First-principles data

r²SCAN on r²SCAN+rVV10 geometries run on silicon (amorphous, hydrogenated, 10 at.% H, cell formula H12Si108), reaction Si-H + HCl → Si-Cl + H2 of one molecule with one Si-H bond, single Si–H bond (1.49 Å) chosen for a low TS energy, attacked Si with neighbours H at 1.49, Si at 2.34, Si at 2.36, Si at 2.37 Å, leaving H with 1 Si neighbours (remark: barely checked against measurements; a learned potential made the glass; other bonds change too; probably about 0.2 eV too low, to judge by coupled cluster on molecules; the highest of 3 saddles; a higher saddle may lie on the way) finished: activation energy relative to the molecule's lowest-energy state next to the bond = 1.22 eV
rev-vdW-DF2 run on OH-terminated α-cristobalite SiO2(101) with 4.9 single Si-OH groups per nm², band of the Si-O stretch of OH bonded to Si (mixed with the bend of OH bonded to Si; motion of the slab's own bonds; 8 modes per cell) at the reacting site after the step O-SiMe3* + AlCl3 → O-AlCl2* + SiMe3Cl (earlier: SiMe3(NMe2) binds at O-H and loses NMe2 as HNMe2), supercell cross-section 1.6 nm² (remark: such values missed their lab check in r2SCAN+rVV10; the product may have lower forms) finished: harmonic vibrational frequency (intensity-weighted average) = 911 cm⁻¹
rev-vdW-DF2 run on SiH3SiHSiH3 adsorbed on Ru/Si-terminated CsCl-type RuSi(110) precovered with 6.2 CO per nm², cell cross-section 0.97 nm^2 (remark: this method missed its lab check on clean surfaces; an adsorbed state may be short-lived) finished: E_f (vs. SiH4(g), H2(g)) = -0.96 eV
r²SCAN ΔSCF on r²SCAN+rVV10 geometries run on pristine aluminum (111) substrate, O atom (bonded to C, and to Al of the surface) of intact adsorbed HCOOH, adsorbate coverage of 0.91 per nm² (remark: its lab check passed, but had no case like this) finished: O 1s binding energy (referenced to the Fermi level, calibrated to one measured line) = 531.09 eV
HSE06 run on wurtzite GaN, substitutional Cd impurity at the Ga site adjacent to an interstitial F atom, charge -1, spin 1/2, about C1 symmetry, nucleus: N with 3 Ga at 1.88 to 2.02 Å and 1 Cd at 2.52 Å, with the most spin finished: ¹⁴N A-tensor eigenvalue of smallest magnitude = -9.66 MHz, ¹⁴N A-tensor eigenvalue of intermediate magnitude = -9.92 MHz, principal ¹⁴N hyperfine coupling constant of largest magnitude = 96.3 MHz, part of the ¹⁴N hyperfine constant a_iso due to core-electron spin polarization = -36.1 MHz
RPBE ΔSCF on r²SCAN+rVV10 geometries run on bare Pd(111), C atom (bonded to 3 H and C) of intact adsorbed EtSH, coverage 0.95 per nm² (remark: its lab check passed, but had no case like this) finished: C 1s binding energy (referenced to the Fermi level, calibrated to one measured line) = 284.72 eV
HSE06 run on HfZrO4 in Pc, interstitial O, net spin 1 μB at charge +1 and 0 μB at charge 0 (remark: one charge is never the lowest (negative U); such values missed their lab check) finished: structural relaxation energy of the q = +1 state from the atomic positions of the q = 0 state = 1.05 eV, dimensionless Huang–Rhys coupling constant S for the defect relaxing in charge state +1 from its charge 0 geometry = 27, ħΩ (charge +1, +1/0 configuration coordinate) = 33 meV, structural relaxation energy of the q = 0 state from the atomic positions of the q = +1 state = 1.33 eV, dimensionless Huang–Rhys coupling constant S for the defect relaxing in charge state 0 from its charge +1 geometry = 33, ħΩ (charge 0, +1/0 configuration coordinate) = 35 meV
RPBE ΔSCF on r²SCAN+rVV10 geometries run on bare C54-TiSi2(001), N atom (bonded to 2 Si and 2 Ti of the surface) of reacted Co(CO)3(NO) (split into C3CoO3 (on Si and Ti), N (on Si and Ti) and O (on Si and Ti)), coverage 0.64 per nm² (remark: its lab check passed, but had no case like this; the thin slab distorts; the surface is metastable, as it has a lower form; other products may be lower) finished: N 1s binding energy (referenced to the Fermi level, calibrated to one measured line) = 396.84 eV
r²SCAN run on amorphous In-Ga oxide (In:Ga = 1:2), O atom (bonded to 2 In and 1 Ga; 2.79 Å from the defect) at interstitial H (charge -1; as H on metal; nearest metals Ga at 1.6 Å, In at 1.9 Å, Ga at 2.9 Å, Ga at 3.3 Å and In at 3.6 Å) (remark: such values missed their lab check; a learned potential made the glass; usually not the lowest form at this charge) finished: ¹⁷O C_Q = 6.13 MHz, electric field gradient asymmetry parameter = 0.38
r²SCAN-D4/SMD//B3LYP-D4 run on Si–O bond cleavage in Si(OSiH3)(OH)F-OSiH3 (SiO2 cluster model) by HF with HCl in aqueous solution, reactants plus 3 explicit H2O, preformed etchant complex conc. 1 M, associative mechanism (remark: this method missed its lab check; in ωB97M-V/SMD it lies below a neighboring minimum, so is no barrier from that side) finished: relative Gibbs energy of TS2 (hydrogen transfer, 25 °C, separated reactants as zero) = 34.8 kJ/mol
r²SCAN+rVV10 run on Pca2₁ HfO2 with 6.25% Tm on cation sites, compensated by vacancies on 1.56% of O sites, relaxed lattice parameters and positions (zero stress), one Hf30Tm2O63 SQS, no configurational averaging finished: mass density = 10.404 g/cm3, effective polar vibrational mode frequency = 306 cm⁻¹
transition-state theory on HSE06-D3(BJ)//r²SCAN+rVV10 run on Ge(111):H (1 H per top Ge), etch step (*Ge)Si(OH)3 + H2O(g) → *GeH + Si(OH)4(g) (H2O breaking the last Si-Ge back bond), supercell cross-section 1.25 nm² (remark: r2SCAN+rVV10 missed its lab check on barriers) finished: log10(r/s⁻¹) for barrier crossing per vacant site from the gas at 1 Torr and 25 °C = -12.0, log10(r/s⁻¹) for barrier crossing per vacant site from the gas at 1 Torr and 250 °C = -6.0, log10(r/s⁻¹) for barrier crossing per vacant site from the gas at 1 Torr and 600 °C = -2.8, log10(k/s⁻¹) for barrier crossing from the adsorbed state at 25 °C = -8.4, log10(k/s⁻¹) for barrier crossing from the adsorbed state at 250 °C = 0.4, log10(k/s⁻¹) for barrier crossing from the adsorbed state at 600 °C = 5.0